r2SCAN+rVV10 run on monoclinic BaBS3 (space group P21/c) finished: density ρ = 2.95 g/cc, E_hull (compound itself excluded from the hull) = 94 meV per atom, cohesion energy = 4.78 eV/atom
HSEsol run on Ca7Ag16BSe16 (space group Cm) finished: density ρ = 6.07 g/cc, E_hull (compound itself excluded from the hull) = 79 meV per atom
r2SCAN meta-GGA run on GaCr4Se8 (space group F-43m) finished: density ρ = 5.35 g/cc, E_hull (compound itself excluded from the hull) = 4 meV per atom, cohesion energy = 3.63 eV/atom, DOS at the Fermi level = 0.65 per eV per atom
r2SCAN meta-GGA run on orthorhombic TmCoGe (space group Pnma) finished: density ρ = 9.79 g/cc, E_hull (compound itself excluded from the hull) = -5 meV per atom, DOS at the Fermi level = 0.38 per eV per atom
optB86b-vdW run on cubic Ca4Se3 (space group Pm-3m) finished: density ρ = 3.28 g/cc, E_hull (compound itself excluded from the hull) = 82 meV per atom, DOS at the Fermi level = 0.06 per eV per atom
r2SCAN meta-GGA run on hexagonal GaHf3N2 (space group P63/mmc) finished: density ρ = 12.47 g/cc, E_hull (compound itself excluded from the hull) = 51 meV per atom, cohesion energy = 6.73 eV/atom, DOS at the Fermi level = 0.36 per eV per atom
r2SCAN+rVV10 run on TlTaSe3 (space group Pnma) finished: density ρ = 8.05 g/cc, E_hull (compound itself excluded from the hull) = -12 meV per atom, cohesion energy = 4.52 eV/atom
r2SCAN+rVV10 run on tetragonal Pr2ZnBi4 (space group P-4m2) finished: density ρ = 9.46 g/cc, E_hull (compound itself excluded from the hull) = 0 meV per atom, DOS at the Fermi level = 0.30 per eV per atom
r2SCAN meta-GGA run on trigonal CrTi2F9 (space group P-3m1) finished: density ρ = 3.02 g/cc, cohesion energy = 5.18 eV/atom
r2SCAN+rVV10 run on orthorhombic AgSbTe (space group Pnma) finished: density ρ = 6.06 g/cc, E_hull (compound itself excluded from the hull) = 64 meV per atom, cohesion energy = 2.84 eV/atom, DOS at the Fermi level = 0.08 per eV per atom
r2SCAN meta-GGA run on trigonal Zr5N4 (space group P-3m1) finished: density ρ = 7.02 g/cc, E_hull (compound itself excluded from the hull) = 19 meV per atom, cohesion energy = 7.03 eV/atom, DOS at the Fermi level = 0.46 per eV per atom
r2SCAN meta-GGA run on hexagonal Lu3Pt5 (space group P-62m) finished: density ρ = 16.20 g/cc, E_hull (compound itself excluded from the hull) = -8 meV per atom, cohesion energy = 6.44 eV/atom, DOS at the Fermi level = 0.34 per eV per atom
r2SCAN meta-GGA run on FeCu3Al6 (space group P3m1) finished: density ρ = 4.73 g/cc, E_hull (compound itself excluded from the hull) = 19 meV per atom, cohesion energy = 4.02 eV/atom, DOS at the Fermi level = 0.25 per eV per atom
r2SCAN meta-GGA run on hexagonal LaPdIn (space group P-62m) finished: density ρ = 8.23 g/cc, E_hull (compound itself excluded from the hull) = -45 meV per atom, cohesion energy = 4.36 eV/atom, DOS at the Fermi level = 0.91 per eV per atom
r2SCAN+rVV10 run on tetragonal BaAgSF (space group P4/nmm) finished: density ρ = 5.95 g/cc, E_hull (compound itself excluded from the hull) = -51 meV per atom, cohesion energy = 4.64 eV/atom
r2SCAN meta-GGA run on Ba2NiZr3F20 (space group P1) finished: density ρ = 4.10 g/cc, E_hull (compound itself excluded from the hull) = 55 meV per atom, cohesion energy = 5.31 eV/atom